ordered Mg0.2Zn0.8S0.2Te0.8 (space group I-4m2, no. 119), uniaxial strain ε = +1.5% along [110] by DFT-HSE06 => average volume per atom 28.0 Å3/atom
Ir7Ni (space group I4/mmm, no. 139) by LAK => density of states N(E) averaged over approximately EF ± 0.2 eV 1.128 states/eV per atom
ordered K0.5Na0.5SrCl3 (space group R3, no. 146), uniaxial strain ε = +2.25% along [11-20] by DFT-HSE06 (remark: doubtful) => direction-averaged hole mass mh (harmonic mean) 1.641 m0
ordered GeSe0.25Te0.75 (space group Pm, no. 6) by r²SCAN+rVV10 => minimum first-shell coordination distance d_min of Te 2.795 Å, first-shell Te bond distance (max.) 3.305 Å